crystal; case; method; remark; IR intensity per cell from the dynamic dipole normal to the surface [km/mol]
α-cristobalite SiO2(101) with 4.9 single silanols per nm²; "band of the bend of CH bonded to two C and Hf (the 6th highest in wavenumber of 6 such; 3 modes per cell) at the reacting site before the step O-Hf(C5H5)(NMe2)(OH)* + H2O → O-Hf(C5H5)(OH)2* + HNMe2 (earlier: HfCp(NMe2)3 binds at O-H and loses NMe2 as HNMe2, then H2O replaces the grafted group's NMe2 with OH, releasing HNMe2), 1.6 nm² cell"; r2SCAN+rVV10; not checked against measurements; 18
NH2/NH-terminated β-Si3N4(0001) (6.0 NH2 nm⁻², 6.0 NH nm⁻²); "band of the N-H stretch of hydrogen-bonded NH2 bonded to Si (the higher in wavenumber of 2 such; one mode per cell) at the reacting site before the step N-H* + N-Hf(NH2)3* → (N)2Hf(NH2)2* + NH3 (earlier: HfCl4 binds at N-H and loses Cl as HCl, then NH3 replaces the grafted group's Cl with NH2, releasing HCl (three times)), slab model with a cell area of 1.5 nm²"; r2SCAN+rVV10; not checked against measurements; 28